Computed values

Within optB88-vdW//rev-vdW-DF2, the reaction chain-C6* → CCCCC* + C* on Ru/Si-terminated CsCl-type RuSi(110) (chain-C6: a chain of bare carbon atoms) (remark: the same calculation in rev-vdW-DF2 missed its lab check; the surface itself rearranges; a much lower path may exist) is found to have an activation barrier relative to the adsorbed reactant of 1.95 eV.

Within r²SCAN+rVV10, monoclinic (P21/c) ZrO2 with Y on 18.8% of the cation sites and compensating vacancies on 4.69% of the O sites (stress-free, one quasi-random Zr26Y6O61 cell) (remark: not checked against measurements) is found to have an isotropic aggregate bulk modulus, (KV + KR)/2 of 173 GPa and a Hill average of the shear modulus, μH of 82 GPa.

the SiH3CH2CHCH2* fragmentation step giving CH2CHCH2* + SiH3* on a NiSi(111) slab with an Ni/Si mixed termination was studied in r²SCAN+rVV10//rev-vdW-DF2 (remark: not checked against measurements), where its reaction energy for separately adsorbed reactants and products equals -1.19 eV.

The reaction [C2H3O2]* + Ta(NMe2)5 → NMe2* + [C2H3O2]Ta(NMe2)4 (Ta(NMe2)5 = pentakis(dimethylamido)tantalum) at a full inhibitor layer of acetic acid (bound by AcOH + OH* → C2H3O2* + H2O; 3.4 per nm²), less one molecule per cell, on amorphous SiO2 with 4.1 OH per nm² (1.45 nm² cell) was studied in r²SCAN+rVV10 (remark: not checked against measurements; one patch of a glass that a learned potential made; the separated products may be too high; the slab has a lower form), where its overall reaction energy, separated reactants to separated products equals -0.36 eV.

A C atom (in C3H9HfNO; bonded to 2 H, N and C) of the adsorbed product of the step (O)2Hf(NEtMe)2* + H2O → (O)2Hf(NEtMe)(OH)* + HNEtMe (earlier: Hf(NEtMe)4 binds at O-H and loses NEtMe as HNEtMe, then the grafted group loses NEtMe as HNEtMe to another O-H) on hydroxylated monoclinic HfO2(-111), with 2.3 terminal OH and 2.3 bridging OH per nm² (coverage 0.76 per nm²) was studied in PBEsol ΔSCF on r²SCAN+rVV10 geometries (remark: not checked against measurements; the product may have lower forms), where its C 1s BE shift from C with 2 H, N and C as bonded neighbors in TEMAH vapor equals -0.07 eV.

Within harmonic transition-state theory on RPBE//rev-vdW-DF2, the reaction CoCp(CO)2* → CoCp(CO)* + CO* on Co(0001) is found to have a log10 of the forward rate constant in s⁻¹ at 200 °C of 11.9, a log10 of the forward rate constant in s⁻¹ at 300 °C of 12.1, a log10 of the forward rate constant in s⁻¹ at 400 °C of 12.2, a 300 °C reverse rate constant per site at unit coverages, log10(k/s⁻¹) of 5.8 and a common logarithm of the reaction probability per molecule striking the surface from the gas at 300 °C of -2.9.

A C atom (bonded to 3 H and N; one of 8 alike) of intact adsorbed Zr(NMe2)4 on bare non-crystalline InGaZnO4 (coverage = 0.86/nm2) was studied in HSE06 ΔSCF on r²SCAN+rVV10 geometries (remark: its lab check passed, but had no case like this; one small patch, and a learned potential made the glass; partly dissociated, with a bond stretched by over 18%), where its EB(C 1s) (adsorbate-free surface E_vac = 0, calibrated to one experimental line) equals 291.36 eV.

Within DFT (PBEsol), Ge on As's site in zinc-blende AlAs (space group F-43m) (charge -1) is found to have a radial distance R of the 4 nearest Al atoms from Ge of 2.42 Å and a k_stretch(Ge–Al) for the 4 nearest Al atoms of 7.2 eV/Å².

Within transition-state theory on r²SCAN+rVV10, a single CO2 molecule on freestanding ML h-BN with one O-substituted nanopore (central N + 3 nearest neighbors removed, 6 edge atoms replaced) (remark: not checked against measurements; rough, by a factor of ten or more; no tunnelling) is found to have a log10(rate/s⁻¹) for single-pore barrier crossing from the gas (p = 1 bar, T = 25 °C) of -1.1, a log₁₀ of the preexponential factor A in s⁻¹ for crossing the membrane, per opening, from gas at 25 °C and 1 bar of 4.3, a log10(rate/s⁻¹) for single-pore barrier crossing from the gas (p = 1 bar, T = 400 °C) of 2.5 and a log₁₀ of the preexponential factor A in s⁻¹ for crossing the membrane, per opening, from gas at 400 °C and 1 bar of 4.9.

the reaction NbF5(CO)(g) → NbF4(CO)(g) + F(g) was studied in PBE0-D3(BJ)//ωB97X-D3(BJ) (remark: not checked against measurements), where its 0 K bond dissociation energy equals 5.04 eV.

the aqueous oxidation of the Si-C bond of Si(OH)3-CH2SiH3 (a cluster model of SiC or SiCO) by H2SO5 (+3 explicit H2O, [preassociated etchant] = 1 M, stepwise oxidation) was studied in ωB97M-V/C-PCM//B3LYP-D4 (remark: this method missed its lab check), where its reactant-complex free energy at 25 °C, referenced to the free reactants equals 9.2 kJ mol⁻¹, its G(TS1) − ΣG(isolated reactants) at 25 °C (Si–O bond formation and 2 H transfers) equals 57.1 kJ mol⁻¹, its G(adduct intermediate) − G(separated reactants) at 25 °C equals 59.7 kJ mol⁻¹ and its ΔG of the product complex vs. separated reactants (25 °C) equals -312.3 kJ mol⁻¹.

Within ωB97M-V//r²SCAN+rVV10, (tert-butyl)phosphine adsorbed on amorphous Al2O3 with 7.2×10¹⁴ OH/cm² (A = 1.11 nm² per cell) (remark: not checked against measurements; one patch of a glass that a learned potential made; the slab has a lower form) is found to have an adsorption energy of the intact molecule, negative when bound of -0.95 eV.

Within PBEsol on r²SCAN+rVV10 geometries, a free-standing (10-10) film of 3 cation layers cut from wurtzite (P63mc) ZnO (bare) (remark: not checked against measurements) is found to have an E_surf (mean of both faces) of 1.0 J m-2, a ΔE vs. bulk WZ (P63mc) of 344.9 meV per cation and an absolute vacuum-level difference between the two surfaces of 0.01 eV.

Within ωB97M-V/SMD//B3LYP-D4, the aqueous cleavage of the Ti-N bond of Ti(OOH)(OH)2-NHTi(OH)3 (a cluster model of titanium nitride in peroxide) by OH⁻ (3 additional explicit water molecules, 1 M etchant, hydrolysis) (remark: this method missed its lab check; the metal has fewer neighbors than in many solids, so may react far more easily than its film; the metal may hold too few waters; ωB97M-V's barriers on metals are below measured ones; forms with a further bridge, which can be much lower, were left out) is found to have an activation free energy at 25 °C (largest rise from the reactants or any earlier minimum) of 11.6 kJ mol⁻¹ and a log10 of the per-bond transition state theory rate in s⁻¹ at 25 °C in 1 M etchant of 10.8.

Within PBEsol on r²SCAN geometries, Co diffusion by exchange with a vacancy in hexagonal tantalum diboride (space group P6/mmm) (occupying the Ta lattice site, associated with a missing Ta atom) (remark: not checked against measurements) is found to have an Eb(solute–vacancy), with Eb > 0 for attraction of -0.25 eV.

Within r²SCAN+rVV10, the reaction Si-N + H2O → Si-OH + H-N of one molecule with one Si-N bond in amorphous SiBCN with 8% H (modelled as Si28B24N54C8H10) (at one 1.71 Å bond picked as typical, with the attacked Si bonded to 3 N and 1 C, and the leaving N to 1 H and 2 Si at angles of 114° and 128° to the bond) (remark: this method missed its lab check on reaction energies; the glass is a bond-switching model; this glass's gap and easiest reactions may be those of defects; the attacked bond doesn't fully break) is found to have a ΔG_rxn (25 °C, each gas at 1 bar) of 1.68 eV, a ΔG_rxn (400 °C, each gas at 1 bar) of 2.31 eV and a ΔG_rxn (900 °C, each gas at 1 bar) of 3.11 eV.